First-principles data

Compound	Space group	System	Method	Remark	Result
amorphous InZnO_x (In/Zn = 1/5)	-	O atom (bonded to 1 In and 3 Zn; 2.86 Å from the defect) at an O vacancy holding two H (charge +2; as one H on metal and a hydroxyl; the missing O was bonded to 2 In and 2 Zn; nearest metals Zn at 1.8 Å, In at 2.4 Å, In at 2.4 Å, Zn at 2.8 Å and Zn at 3.6 Å)	LAK on r²SCAN geometries	such values missed their lab check; a learned potential made the glass	¹⁷O quadrupole coupling C_Q (eQV_zz/h) -2.88 MHz
ordered AlSb₀.₅As₀.₅	P4̄m2	substitutional W on the Al site (W(Al)), atomically ordered alloy, each species in equilibrium with its pure elemental phase	r²SCAN+rVV10 with HSE06 band edges	not checked against measurements	defect formation energy at mid-gap 3.81 eV; favoured charge state with the Fermi energy at the middle of the band gap 1 e
(0001) face of AlN with three quarters of its outermost aluminum atoms bound to NH₂ and the remainder to NH₃	-	Cl atom (in ClF, which has no bond to the surface; bonded to F; accepting 2 H bonds from N) of reacted ClF3 (split into ClF2 (with no bond to the surface) and F (on H)), surface coverage 1.00 nm⁻²	r²SCAN+rVV10	the slab has an unscreened polarization field; other products may be lower	internuclear distance of the chlorine-fluorine bond 1.75 Å; minimum H-to-acceptor distance in H-bonds accepted from nitrogen donors 2.34 Å; z coordinate relative to the highest non-hydrogen atom of the slab without adsorbate 2.5 Å
amorphous In-Ga-Zn oxide (In:Ga:Zn = 2:3:1)	-	O atom (bonded to 3 In; 3.25 Å from the defect) at an O vacancy (charge 0; the missing O was bonded to 2 In and 2 Ga; nearest metals In at 1.9 Å, Ga at 1.9 Å, Ga at 2.4 Å, In at 2.4 Å and In at 3.6 Å)	HSE06 on r²SCAN geometries	such values missed their lab check; a learned potential made the glass	¹⁷O quadrupole coupling C_Q (eQV_zz/h) 5.73 MHz
rock-salt MgO supercell with 1 of its 16 Mg atoms replaced by Zn	-	σ = 0, SG Im-3m, axes labelled so that apc ≤ bpc ≤ cpc	LDA	not checked against measurements	lattice parameter along the a axis 4.165 Å; unit cell parameter b 4.165 Å; lattice parameter c 4.165 Å; V/f.u. 18.06 Å3
an N vacancy with added F near the interface of Al2O3 on GaN(0001)	-	0.9 Å into the GaN from interface 2, the N face, (000-1), of GaN against Al2O3	HISS	one site in one model; shallow levels aren't counted	stable charge state at the VBM of GaN 2 e; charge state with the lowest formation energy for EF at the CBM of GaN 0.00 e
hydroxylated (0001) slab of hexagonal La₂O₃ bearing 10.0 OH per square nanometer of surface	-	reaction O-AlMeCl* + H2O → O-AlCl(OH)* + CH4 (co-reactant's ligand exchange; following O-H* + AlMe2Cl → O-AlMeCl* + CH4; the grafted Al is bonded to one O and one OH of the surface), 1.20 nm² supercell	HSE06-D3(BJ)//r²SCAN+rVV10	r2SCAN+rVV10 missed its lab check on barriers; a higher saddle may lie on the way; the barrier may be largely the molecule's release from another site; the saddle covers only a later part of the step	activation energy from the adsorbed state 1.31 eV; transition state energy with respect to the isolated reactants 0.45 eV
Mg3CdTe4	P-43m	interstitial Si, an ordered alloy	DD-RSH-CAM	a lower state may be missing; spin-orbit coupling matters here, and is left out; a charge may not be stable; this method missed its lab check	(+2/+1) double donor level above the valence band 1.59 eV; (+2/+1) double donor level below the conduction band 1.77 eV; (+1/0) donor level above the valence band 1.78 eV; (+1/0) donor level below the conduction band 1.57 eV
ordered Hf₀.₅Zr₀.₅O₂	Pc	Y-H pair (Y(Zr)–Hᵢ), spin magnetic moments of 0 and 1 μB in charge states 0 and -1, respectively	HISS	one charge is never the lowest (negative U)	total mass-weighted distortion ΔQ (0/-1) 1.81 amu^½ Å; largest atomic displacement between the 0 and -1 charge states 0.44 Å
Ga(CH₂)(CH₃)₂···NH₃ product complex formed by gas-phase abstraction from Ga(CH₃)₃ by NH₂	-	spin-1/2 state	ωB97X-D3(BJ)	-	C–H separation for the bond that undergoes scission in the reaction 3.31 Å; C-H Mayer bond order (bond broken by the reaction) 0.00; r(N–H) for the bond made in the reaction 1.01 Å; Mayer bond order (MBO) of the N–H bond created during the reaction 0.97
N on O's site near the interface of amorphous Al2O3 on amorphous InGa3Zn2O8	-	1.2 Å into the amorphous Al2O3 from interface 1, at a site bonded to 2 Al + 1 Ga	TASK	one site in one model; one charge is only metastable; the glass itself may hold the carrier; includes a wider rearrangement of the stack; not converged with the cell's size; an unsure charge correction; the same calculation in HSE06 missed its lab check	Fermi level above the amorphous InGa₃Zn₂O₈ VBM at which charge states +5 and +4 have equal formation energy -0.23 eV
rock salt magnesium oxide	-	N-H pair (N(O)–Hᵢ), charge -1, spin 1/2, about Cs symmetry, nucleus: O with 1 H at 1.92 Å and 6 Mg at 2.04 to 2.25 Å, 1.92 Å from the atom with the most spin	r²SCAN on HSE06 geometries	this charge is never the stable one; in a test radical the isotropic part was over 25% off the all-electron value	isotropic hyperfine parameter a for ¹⁷O -93.0 MHz; A_dip(¹⁷O) (A∥ = A_iso + 2A_dip) -19.5 MHz
the reaction HCHO* → HCO* + H* on Ir(111) precovered with 2.9 CH2CHCH2 per nm²	-	1.03 nm² cell	rev-vdW-DF2	this method missed its lab check on clean surfaces' barriers; any barrier to entering the layer is left out; the saddle is mainly another motion than the bond's breaking	transition-state energy referenced to the vapour-phase reactant -0.94 eV
clean Ge(111)-2×2 with adatoms	-	reaction Si4H10(g) → Si2H5* + Si2H5* (dissociative adsorption; Si2H5 goes to the Ge rest atom and Si2H5 to the Ge adatom) at an adatom and the nearest rest atom (bare Ge and bare Ge), 1.66 nm² cell	r²SCAN+rVV10	not checked against measurements	reactant adsorption energy (negative if bound) -0.57 eV; product energy referenced to the separated reactants -1.53 eV
amorphous Al₂O₃ with 7.2×10¹⁴ F atoms/cm²	-	ligand transfer F* + AlCl3 → Cl* + AlFCl2, which hands Cl to a top Al atom (originally bonded to 2 O and 2 F), 1.11 nm² supercell	rev-vdW-DF2//r²SCAN+rVV10	not checked against measurements; one patch of a glass that a learned potential made; the surface is metastable, as it has a lower form	reactant adsorption energy before reaction (negative means binding) -1.70 eV; reaction energy from the separated reactants to the separated products 0.00 eV; energy of reaction from the isolated reactants to the adsorbed products, without desorption -1.53 eV; product desorption energy 1.53 eV
homogeneous gas-phase protolytic reaction between WBr₃I₂ and HI producing WBr₂I₃ and HBr	-	-	ωB97M-V//ωB97X-D3(BJ)	this method missed its lab check on activation energies; strong spin-orbit coupling is left out	enthalpy of the doublet transition state relative to the separated reactants at 298 K 25.9 kJ mol⁻¹
cubic TaN(100), initially unterminated, after 1.3 N/nm² were exchanged for 2 O each	-	0.77 nm² supercell	r²SCAN+rVV10	a rebuilt layer, which a real surface needn't reach; from a provisional projection; r2SCAN+rVV10's magnetism here may be an artefact; the starting surface has a lower form	baseline mean ICOHP per surviving Ta–N back bond, prior to modification, surface Ta that goes on to bond 1 added O -4.00 eV; back-bond strength as mean ICOHP after modification, intact Ta–N bonds of surface Ta bonded to 1 added O -7.43 eV
a Si vacancy near the interface of SiO2 on Si(111)	-	3.8 Å into the Si from interface 2, at a site bonded to 4 Si, Fermi level at the VBM of Si, against Si	r²SCAN	one site in one model; a nearby site is lower; a lower state of another sort isn't counted; includes a wider rearrangement of the stack; the defect moves or rebonds away from this site; not checked against measurements	formation energy (q = 0) 3.68 eV
nickel monosilicide (NiSi)	Pnma	randomly placed Zn atoms on Si sites, defect-to-lattice-site ratio 12.0:100, corresponding to 24% of the silicon positions	r²SCAN on PBEsol geometries	a cell changed shape, which a film might not allow	density of states at the Fermi level 0.26 states/(eV atom)
Pd₂Al₃	P3̄m1	free-standing 0.52 nm thick (0001) film, 5-atomic-layer slab, both surfaces Al-terminated, unrelaxed spacing of 1.02 Å to the subsurface Pd layer, T = 300 K, transport along [112̄0]	r²SCAN	not checked against measurements	conductance per unit width in the ballistic limit (Fermi energy shifted by -0.2 eV) 5.56 G₀/nm; conductance per unit width in the ballistic limit (Fermi energy shifted by -0.1 eV) 5.25 G₀/nm; conductance per unit width in the ballistic limit (Fermi energy shifted by +0.1 eV) 4.00 G₀/nm; conductance per unit width in the ballistic limit (Fermi energy shifted by +0.2 eV) 3.44 G₀/nm
α-cristobalite SiO₂(101) surface with a single-silanol density of 4.9 nm⁻²	-	reaction O-AlMe(OiPr)* + OH → O-Al(OH)(OiPr)* + Me (ligand's substitution by a radical; following O-H* + AlMe2(OiPr) → O-AlMe(OiPr)* + CH4; the grafted Al is bonded to one O and one OH of the surface), 1.63 nm² supercell	r²SCAN+rVV10	an electron probably moves on adsorption; the saddle may be that of another motion; the surface has already gained unpaired spins	change in activation energy on including ZPE, with the adsorbed state as the initial state 0.00 eV
homogeneous gas-phase protolytic reaction between GeCl₄ and CH₃C(O)OH producing GeCl₃OC(CH₃)(O) and HCl	-	-	ωB97M-V//ωB97X-D3(BJ)	this method missed its lab check on activation energies	activation enthalpy ΔH‡ at 298 K for the singlet pathway from isolated reactants 59.1 kJ mol⁻¹
rhombohedral yttrium oxyfluoride	R3̄m	substitutional Cr on the Y site (Cr(Y)), using elemental reference phases for the atomic chemical potentials	HSE06	a hybrid suits this metal reservoir poorly; not checked against measurements	defect formation energy at the valence band maximum (q = -1) 9.27 eV; defect formation energy at the valence band maximum (q = -2) 15.27 eV; defect formation energy at the valence band maximum (q = -3) 21.85 eV
RuTi	Pm3̄m	Nb diffusion via vacancies, replacing ruthenium, with a ruthenium-site vacancy as its partner	r²SCAN	this method missed its lab check; a structure wasn't relaxed in its final electronic state; an upper bound	activation energy of diffusion at a fixed vacancy concentration 4.16 eV